Calculated properties

When a two-atom system of uncharged Pd and Pt in free space (lowest electronic state found, unrestricted calculation) is calculated with scalar-relativistic PBE0 (remark: unlike r2SCAN's), the excess of α over β electrons at an interatomic distance of 0.45 Å is 2.
When an isolated pair of neutral Au and Bi atoms (lowest electronic state found, spin-unrestricted) is calculated with scalar-relativistic PBE0 (remark: unlike r2SCAN's), the excess of α over β electrons at an interatomic distance of 0.6 Å is 4.
When an isolated pair of neutral Kr and Lu atoms (lowest electronic state found, spin-unrestricted) is calculated with scalar-relativistic r2SCAN, the excess of α over β electrons at an interatomic distance of 3.75 Å is 1.
We ran scalar-relativistic Hartree-Fock on an isolated pair of neutral Si and Ni atoms (lowest electronic state found, spin-unrestricted) (remark: unlike r2SCAN's) and found that its excess of α over β electrons at an interatomic distance of 1.6 Å is 4 and its excess of α over β electrons at an interatomic distance of 1.8 Å is 4.
We ran scalar-relativistic Hartree-Fock on a two-atom system of uncharged B and Hg in free space (lowest electronic state found, unrestricted calculation) (remark: unlike r2SCAN's) and found that its excess of α over β electrons at an interatomic distance of 1.2 Å is 3, its excess of α over β electrons at an interatomic distance of 1.3 Å is 3, its excess of α over β electrons at an interatomic distance of 1.4 Å is 3, its excess of α over β electrons at an interatomic distance of 1.5 Å is 3 and its excess of α over β electrons at an interatomic distance of 1.6 Å is 3.
We ran scalar-relativistic PBE0 on a two-atom system of uncharged Tc and La in free space (lowest electronic state found, unrestricted calculation) (remark: unlike r2SCAN's) and found that its excess of α over β electrons at an interatomic distance of 0.7 Å is 2.
We ran scalar-relativistic MP2 on a two-atom system of uncharged Cl and V in free space (lowest electronic state found, unrestricted calculation) (remark: unlike r2SCAN's) and found that its excess of α over β electrons at an interatomic distance of 0.8 Å is 0.00, its excess of α over β electrons at an interatomic distance of 0.9 Å is 0.00, its excess of α over β electrons at an interatomic distance of 1.1 Å is 4, its excess of α over β electrons at an interatomic distance of 1.2 Å is 2, its excess of α over β electrons at an interatomic distance of 1.3 Å is 2 and its excess of α over β electrons at an interatomic distance of 1.4 Å is 2.
We ran scalar-relativistic ωB97M-V on the Li–Li pair (neutral atoms, isolated) (lowest electronic state found, unrestricted calculation) (remark: unlike r2SCAN's) and found that its excess of α over β electrons at an interatomic distance of 1.1 Å is 0.00, its excess of α over β electrons at an interatomic distance of 1.2 Å is 0.00 and its excess of α over β electrons at an interatomic distance of 1.3 Å is 0.00.